Calculated properties

[a learned potential, harmonic, on a structure that the potential relaxed and DFT didn't] GdIrSiH2 [P63/mmc], element: H: wavenumber of the lowest-lying q = 0 optical phonon computed with an ML potential (negative for an unstable mode) = 95 cm-1, highest zone-centre mode wavenumber from an ML force field neglecting LO/TO splitting = 1757 cm-1, lowest cell-doubling zone-boundary phonon frequency (MLIP, imaginary modes shown as negative) = 55 cm-1, wavenumber of the largest imaginary mode from a machine-learned force field (written as negative, 0 if absent) = 0 cm-1, maximum phonon frequency (machine-learning potential) = 1758 cm-1, first moment of the normalised phonon DOS from a machine-learned potential = 550 cm-1
[a learned potential, harmonic, on a structure that the potential relaxed and DFT didn't] rhombohedral Ho₅O₇Cl [R3̄m, no. 166]: wavenumber of the lowest-lying q = 0 optical phonon computed with an ML potential (negative for an unstable mode) = 19 cm-1, highest zone-centre mode wavenumber from an ML force field neglecting LO/TO splitting = 534 cm-1, lowest cell-doubling zone-boundary phonon frequency (MLIP, imaginary modes shown as negative) = 5 cm-1, wavenumber of the largest imaginary mode from a machine-learned force field (written as negative, 0 if absent) = 0 cm-1, maximum phonon frequency (machine-learning potential) = 601 cm-1, first moment of the normalised phonon DOS from a machine-learned potential = 289 cm-1